Computed values

Compound; Case; Theory; Displacement of surface aluminum atoms away from the middle of the slab [angstrom]
D022 hafnium trialuminide; (101) slab, outermost layer a half layer of Al, subsurface Al and Hf; r2SCAN; -0.19